{"compound": "Na2PO2N", "space_group": "Cmc21", "method": "r2SCAN shifted to the HSE06 gap", "refractive index n (λ → ∞)": 1.60, "ε_inf": 2.57, "RI at 589 nm": 1.62, "zero-frequency electronic birefringence Δn(0)": 0.044, "optical birefringence at 589 nm": 0.048, "Abbe number V_d": 59}
{"compound": "C7H7CuINO", "space_group": "P212121", "method": "r2SCAN+rVV10 shifted to the HSE06 gap", "refractive index n (λ → ∞)": 1.95, "ε_inf": 3.81, "RI at 589 nm": 2.11, "zero-frequency electronic birefringence Δn(0)": 0.206, "optical birefringence at 589 nm": 0.439, "optical absorption edge at 1 μm⁻¹ (direct transitions only) [eV]": 1.51}